Computed values

monoclinic BaPt2GeBi (100) (P21/m, No. 11), t_film = 9.5 Å / r²SCAN / mean distance to the nearest neighbour: 2.674 Å / distance between the film's outermost nuclei: 7.801 Å / shortest distance between two atoms: 2.419 Å